* SiTi [Fm3̄m], biaxial ε_∥ = -0.5%, (001) plane: PET-MAD-S 1.6 (machine-learned potential) energy relative to the unstrained cell 0.750 meV/atom, mean in-plane stress, positive in tension -1.578 GPa
* RbNb₂O₅ [Cmmm], biaxial ε_∥ = -0.75%, (001) plane: PET-MAD-S 1.6 (machine-learned potential) energy relative to the unstrained cell 1.771 meV/atom, mean in-plane stress, positive in tension -2.990 GPa
* ScAlN₂ [P4/mmm], (100) plane strained biaxially by +2.4%, remaining dimensions unchanged: SevenNet-l3i5 (machine-learned potential) energy relative to the unstrained cell 18.58 meV/atom, mean in-plane stress, positive in tension 11.53 GPa
* MoAg6 [Fm-3m], -1% uniaxial strain along [111]: MACE-MPA-0 (machine-learned potential) energy relative to the unstrained cell 0.677 meV/atom, uniaxial stress, positive in tension -1.106 GPa
* KBa₄Sb₃O [I4/mcm], biaxial ε_∥ = -0.75%, (010) plane: DFT-r2SCAN energy relative to the unstrained cell 0.700 meV/atom, mean in-plane stress, positive in tension -0.415 GPa
* TaVO₅ [P2/m], biaxial ε_∥ = +1%, (001) plane: PET-MAD-S 1.6 (machine-learned potential) (remark: doubtful: it relaxed to a cell whose proportions differ from the given one's by over 8%) energy relative to the unstrained cell 0.589 meV/atom, mean in-plane stress, positive in tension 0.599 GPa
* Fe₂CoNiB₂ [Pma2], (001) plane strained biaxially by +1.5%, remaining dimensions unchanged: DFT-PBEsol (remark: doubtful) energy relative to the unstrained cell 5.947 meV/atom
* HfSnS₂Se₂, nanosheet, uniaxial strain of +1.5% parallel to the shortest primitive vector, no Poisson relaxation: DFT-PBEsol energy relative to the unstrained cell 1.826 meV/atom, uniaxial stress, positive in tension 1.036 N/m